First-principles data

amorphous ternary oxide containing indium and gallium in a mole ratio of 1 to 1, Ga atom (bonded to 4 O; 3.67 Å from the defect) at an O vacancy (charge 0; the missing O was bonded to 2 In and 1 Ga; nearest metals Ga at 1.7 Å, In at 1.9 Å, In at 2.0 Å, Ga at 3.7 Å and In at 3.7 Å) / HSE06 on r2SCAN geometries (remark: such values missed their lab check; a learned potential made the glass; the structure isn't a minimum in HSE06; the sign means little, as η is near 1) / ⁷¹Ga quadrupole coupling C_Q (eQV_zz/h): -4.9 MHz
an extra Mg atom in amorphous Al2O3, charge +2, mean over cells / r2SCAN (remark: a learned potential made the glass) / Q_Bader(Mg) at the saddle point of the migration path: 1.75 e / net spin moment at the migration saddle point: 0 μB / d_NN(Mg) at the migration transition state: 1.87 Å / distortion energy of the amorphous matrix at the saddle point for migration: 4.17 eV
I⁻ production by DEA to gas-phase GaBrI with GaBr as the neutral fragment / r2SCAN-D4//ωB97X-D3(BJ) (remark: not checked against measurements) / 0 K thermochemical limit for the reaction: -1.83 eV
a single Ru adatom on Ru(0001) with Mo in a quarter of its top layer / RPBE (remark: not checked against measurements; the added element's arrangement is assumed) / lowest-barrier direction's hop activation energy: 0.610 eV
a regular In-O bond near the interface of amorphous Al2O3 on bixbyite In2O3(001), 0.6 Å into the bixbyite In2O3 from interface 2, total charge 0, reaction: In-O + H2O → In-OH + H-O / HISS (remark: one path at one site in one model; not checked against measurements) / reverse activation energy: 0.31 eV
SiH(NMe2)3 adsorbed on α-quartz SiO2(0001) with 9.7 geminal silanols per nm², 0.70 intact molecules per nm² / ωB97M-V//r2SCAN+rVV10 (remark: the same calculation in r2SCAN+rVV10 missed its lab check) / adsorption energy (negative if bound): -0.78 eV
an interstitial O2 molecule in amorphous In-Ga-Zn oxide (In:Ga:Zn = 10:1:1), at a site beside a void where it rests at charge 0 as a triplet O2 molecule, with O bonded to In at 2.54 Å, and O bonded to Zn at 2.39 Å / r2SCAN (remark: a learned potential made the glass; not checked against measurements, and a related check on crystals missed; one site in one model) / E_c − ε(0/-2): 0.23 eV / E_c − ε(0/-1): 0.49 eV / E_c − ε(-1/-2): -0.04 eV
gaseous GeH(OH)3⁺, doublet, cation of: trihydroxygermane / ωB97X-D3(BJ) / lowest Hirshfeld spin on a single OH ligand: 0.00 / highest hydroxo-ligand spin population (Hirshfeld): 0.50
clean Ir(111), reaction WF5* → WF4* + F* (further dissociation; following WF6 → WF5* + F*; the grafted W is bonded to three Ir of the surface), 1.02 nm² supercell / transition-state theory on RPBE//r2SCAN+rVV10 (remark: not checked against measurements) / decadic logarithm of the kinetic constant in 1/s from the starting configuration of the reaction path at 100 °C: 11.5 / decadic logarithm of the kinetic constant in 1/s from the starting configuration of the reaction path at 200 °C: 11.7 / decadic logarithm of the kinetic constant in 1/s from the starting configuration of the reaction path at 300 °C: 11.8 / decadic logarithm of the kinetic constant in 1/s from the starting configuration of the reaction path at 400 °C: 11.9
RuSi in Pm-3m, cleavage on the (100) plane, with a stepped cut in a cell of 4.12 × 4.12 Å / RPBE on rescaled r2SCAN geometries (remark: not checked against measurements; may be of another magnetic state) / Griffith work of fracture after relaxation (both fracture surfaces together, lowest-energy structure identified by r2SCAN): 3.24 J/m2
Si-N bond-breaking reaction between the SiON model cluster Si(OSiH₃)(NH₂)₂-NHSiH₃ and water in aqueous solution, 3 additional explicit water molecules, pure water, associative mechanism / ωB97M-V/SMD//B3LYP-D4 (remark: this method missed its lab check; ωB97M-V's Si-N barriers are far below those from measured etch rates) / Gibbs free energy of activation ΔG‡ at 25 °C for the greatest climb from the reactants or any previously reached minimum: 83.7 kJ mol⁻¹ / log10 of the Eyring rate constant per bond (s⁻¹) in pure water at 25 °C: -1.9
aqueous-phase reaction of HO₂⁻ with the silicon cluster model SiH₂(SiH₃)-SiH₃ that breaks the Si–Si bond but not the O–O bond, explicit solvation by 3 further H2O, 1 mol dm⁻³ etchant, by an associative mechanism / LC-ωPBE-D3(BJ)/SMD//B3LYP-D4 (remark: this method missed its lab check; the change with temperature is unreliable; rough, as its top isn't a saddle) / decadic logarithm of the Eyring–Polanyi rate per bond in s⁻¹ at 80 °C with etchant at 1 mol dm⁻³: -0.9
MoSi₂ (molybdenum disilicide) in I4/mmm, slip by 1/2[11̄1] on the (110) plane, glide plane in the 2.26 Å interlayer gap / LDA on r2SCAN geometries (remark: not checked against measurements) / unstable stacking-fault energy, relaxed only along the normal: 2416 mJ/m²
Mo (molybdenum) in Im3̄m, (123)[111̄] shear loading, all other σ_ij = 0 / r2SCAN / relative change in shear-plane spacing at 1.4% shear strain: 0.2 % / relative change in shear-plane spacing at 3.5% shear strain: 0.5 % / relative change in shear-plane spacing at 7% shear strain: 1.2 % / relative change in shear-plane spacing at 10.5% shear strain: 2.1 % / relative change in shear-plane spacing at 14% shear strain: 3.0 % / relative change in shear-plane spacing at 17.5% shear strain: 4.0 %
the aqueous conversion of [Ru(NH2OH)(H2O)5]³⁺ (octahedral, doublet, ligand bound by 1 amine N, protonated at O on N) to [Ru(NH2OH)(H2O)5]³⁺ (octahedral, doublet, ligand bound by 1 O on N, protonated at amine N), ligand, in any protonation state: hydroxylamine / r2SCAN-D4/SMD//B3LYP-D4 with no outer waters (remark: not checked against measurements) / ΔG°(25 °C): -4.8 kJ mol⁻¹
a-Si₃N₄ with 4.3 NH₂/nm² and 4.3 NH/nm², TiCl4 adsorbed on a full inhibitor layer of acetic acid (bound by AcOH + NH2* → C2H3O2* + NH3; 4.3 per nm²), less one molecule per cell,, surface cell area 1.16 nm² / ωB97M-V//r2SCAN+rVV10 (remark: not checked against measurements; one patch of a glass that a learned potential made; the slab has a lower form) / non-dissociative adsorption energy (negative if bound): -1.52 eV